{"formula": "Sr2NdCu2NbO8", "sg": "I4/mcm, tetragonal", "xc": "DFT-r2SCAN", "hole mass (in the ab plane) [m_e]": 0.43}